Calculated properties

IrCo3Y2P4 (#115) | r²SCAN | Y 4d partial density of states at the Fermi level per eV per Y atom: 0.30 | Co 3d partial density of states at the Fermi level per eV per Co atom: 0.36 | Ir 5d partial density of states at the Fermi level per eV per Ir atom: 0.29 | P 3p partial density of states at the Fermi level per eV per P atom: 0.15
Pt2La3P4 (#12) | r²SCAN | abs. cross section per particle volume (small sphere in water, 400–700 nm): 14 μm²/μm³ | abs. cross section per particle volume (small sphere in water, 700–1350 nm): 6.8 μm²/μm³
CrPSe4 (#12) | r2SCAN+rVV10 | average QTAIM charge of Cr: 1.24 e | average QTAIM charge of P: 0.51 e | average QTAIM charge of Se: -0.44 e
TaS2Br (#63) | r2SCAN+rVV10 | effective electron mass in the c direction: 0.30 m₀ | me* along a: 1.6 m₀ | effective mass of electrons along the crystallographic b axis: 16 m₀
Al3GaEu (#107) | r²SCAN | Im ε_inter at ħω = 0.5 eV: 58 | Im ε_inter at ħω = 0.75 eV: 35 | Im ε_inter at ħω = 1 eV: 32 | Im ε_inter at ħω = 1.25 eV: 27 | Im ε_inter at ħω = 1.5 eV: 25 | Im ε_inter at ħω = 2 eV: 25
C11H14N2O4 (P21) | HSE06 | calculated energy band gap: 2.89 eV
C14H10CuN4O6S2 (#2) | HSE06 | calculated minimum direct energy gap: 3.63 eV
C11H7ClFN3O (#2) | r2SCAN+rVV10 shifted to the HSE06 gap | lowest photon energy with direct absorption coefficient α_dir ≥ 1 μm⁻¹: 4.25 eV | calculated blueshift of the absorption onset from the bandgap: 0.10 eV | lowest photon energy with direct absorption coefficient α_dir ≥ 10 μm⁻¹: 4.58 eV | α_direct at λ = 589 nm: 0.00 per μm | maximum theoretical PV efficiency for a 0.5-micrometer-thick absorber (direct absorption only): 0.0 %